We ran HSE06 on rubidium potassium vanadium oxide (RbK2VO4) (Ccc2, #37) and found that its computed minimum vertical gap between the valence and conduction bands is 5.55 eV.